Computed values

O3 adsorbed on a clean amorphous InGaZnO4 surface (coverage 0.86 per nm², intact) was studied in r2SCAN+rVV10 (remark: the gap nearly closes, so it's sensitive to the cell and method; one small patch, and a learned potential made the glass), where its shortest bond from adsorbate O to surface Zn equals 2.03 Å and its largest change in O-O bond length on adsorption equals 0.058 Å.
Within HSE06 hybrid DFT, an O atom (bonded to 1 Sn at 1.92 Å and 2 In at 2.15 to 2.18 Å; bonded to the added Sn; 1.1 Å into the amorphous InGaZnO4 from the interface) at Sn on Ga's site with added H (charge +2; 3.1 Å into the amorphous InGaZnO4 from the interface) in a stack of amorphous SiO2 on amorphous InGaZnO4 (remark: one small model of the interface) is found to have an intrinsic-atomic-orbital (IAO) charge of O (ground state) of -0.86 e.
rutile TiO2 with 4 In for Ti and 4 Ta for Ti in 8 formula units (lowest arrangement found, stress-free, space group P-421m, the ideal rutile cell's axes a ≤ b, single domain at 0 K and fixed strain) was studied in r2SCAN+rVV10 with PBEsol's Born charges and ε∞ (remark: this method missed its lab check; undoped rutile TiO2 comes out much too soft), where its permittivity between fields of ±1 MV/cm (along b) equals 31.9, its polarization induced by 1 MV/cm (along b) equals 2.73 μC/cm² and its energy density stored at 1 MV/cm (along b) equals 1.37 J/cm³.
Within r2SCAN-D4/SMD//B3LYP-D4, the aqueous reaction CH3C(O)OOH + H14Si9 (SMILES [SiH2]1[SiH]2[SiH2][SiH]3[SiH2][SiH]1[SiH2][SiH]3[SiH2]2) → CH3COOH + H14OSi9 (SMILES O[Si]12[SiH2][SiH]3[SiH2][SiH]([SiH2][SiH]1[SiH2]3)[SiH2]2) (undissociated molecules at 1 mol/L in pure water, no explicit solvent) (remark: checked against only a few measurements) is found to have a Gibbs energy of reaction at 25 °C of -385.4 kJ/mol.